HSE06 ΔSCF on r2SCAN+rVV10 geometries run on bare (101) surface of anatase TiO2, surface Ti atom (bonded to 5 O, and to I of the adsorbate; 0.8 Å below the adsorbate-free surface's top heavy atom; one of 3 alike) beside intact adsorbed HfI4, coverage 0.86 per nm² (remark: its lab check passed, but had no case like this; less sure, as electrons probably drifted into a level that the hole pulls down; less sure for a transition metal in a compound) finished: Ti 2p3/2 binding energy shift relative to the substrate peak = -0.51 eV